With r²SCAN+rVV10, we obtain for NH4In(HPO3)2 [P63mc, hexagonal] an average N Bader charge of -1.15 e, an average H Bader charge of 0.14 e, an average In Bader charge of 2.14 e, an average P Bader charge of 3.68 e and an average O Bader charge of -1.53 e. Calculations on AgIn4F12 [I4/mmm, tetragonal] with DFT (r2SCAN) yield an average Ag Bader charge of 0.71 e, an average In Bader charge of 2.14 e and an average F Bader charge of -0.77 e. With r²SCAN+rVV10, we obtain for LaAcIn2Se4 [P2/m, monoclinic] an average La Bader charge of 1.83 e, an average In Bader charge of 0.61 e, an average Ac Bader charge of 1.97 e and an average Se Bader charge of -1.25 e. With r²SCAN+rVV10, we obtain for Rb2Ge3P3 [C2/m, monoclinic] an average Rb Bader charge of 0.77 e, an average Ge Bader charge of 0.36 e and an average P Bader charge of -0.88 e. With r²SCAN+rVV10, we obtain for C16H15NO3 [P-1] an average C Bader charge of 0.24 e, an average H Bader charge of 0.07 e, an average O Bader charge of -1.17 e and an average N Bader charge of -1.26 e. Calculations on Zr4GaC2As [P-6m2, hexagonal] with DFT (r2SCAN) yield an average Zr Bader charge of 1.73 e, an average Ga Bader charge of -1.13 e, an average C Bader charge of -2.18 e and an average As Bader charge of -1.41 e. With DFT (r2SCAN), we obtain for Mn6FeCo [P4/mmm, tetragonal] an average Mn Bader charge of 0.16 e, an average Fe Bader charge of -0.42 e and an average Co Bader charge of -0.54 e. Calculations on YZrTe3 [P21/m, monoclinic] with r²SCAN+rVV10 yield an average Y Bader charge of 1.82 e, an average Zr Bader charge of 1.57 e and an average Te Bader charge of -1.13 e. With DFT (r2SCAN), we obtain for CaRu2B6 [Immm] an average Ca Bader charge of 1.41 e, an average Ru Bader charge of 0.10 e and an average B Bader charge of -0.27 e. With r²SCAN+rVV10, we obtain for KGaTe3 [P1, triclinic] an average K Bader charge of 0.84 e, an average Ga Bader charge of 0.69 e and an average Te Bader charge of -0.51 e. With DFT (r2SCAN), we obtain for Pt3Cu8 [C2/m, monoclinic] an average Pt Bader charge of -0.66 e and an average Cu Bader charge of 0.25 e. With DFT (r2SCAN), we obtain for La2Ir4AuGe3 [P-4m2, tetragonal] an average La Bader charge of 1.67 e, an average Ir Bader charge of -0.95 e, an average Au Bader charge of -0.46 e and an average Ge Bader charge of 0.30 e. Calculations on In6BrCl5 [C2/m] with r²SCAN+rVV10 yield an average In Bader charge of 0.75 e, an average Br Bader charge of -0.69 e and an average Cl Bader charge of -0.76 e. With r²SCAN+rVV10, we obtain for C8H4O8Pb2 [P-1, triclinic] an average Pb Bader charge of 1.52 e, an average H Bader charge of 0.06 e, an average C Bader charge of 0.86 e and an average O Bader charge of -1.27 e. Calculations on Sr2Pd2Pt [C2/c, monoclinic] with DFT (r2SCAN) yield an average Sr Bader charge of 1.34 e, an average Pd Bader charge of -0.77 e and an average Pt Bader charge of -1.15 e. With DFT (r2SCAN), we obtain for Ca2NiRh4B4 [Fmmm, orthorhombic] an average Ca Bader charge of 1.41 e, an average Ni Bader charge of -0.18 e, an average Rh Bader charge of -0.49 e and an average B Bader charge of -0.16 e.